{"compound": "ZrNiRhSi2", "space_group": "I-4m2", "method": "r2SCAN meta-GGA", "ΔH_f [eV/atom]": -0.9}
{"compound": "AlNbVO6", "space_group": "P4_2nm", "method": "r2SCAN+U", "maximum local spin magnetic moment μ_spin within a sphere [μB]": 0.81, "average spin splitting within 1 eV below the valence band maximum [eV]": 0.039, "splitting between spin-up and spin-down bands averaged over the bottom 1 eV of empty states [eV]": 0.063, "min E(other magnetic orders) − min E(altermagnetic orders) [meV per magnetic atom]": -0.2}
{"compound": "Y6IrBr10", "space_group": "P-1", "method": "r2SCAN+rVV10", "net spin moment μ_S from a spin-orbit calculation [μB per formula unit]": 0.94}
{"compound": "Ti2BC", "space_group": "Cmcm", "method": "r2SCAN meta-GGA", "CIELAB lightness": 75, "CIE 1976 a* coordinate": -1, "CIE 1976 b* coordinate": 2, "CIELAB chroma C*": 2}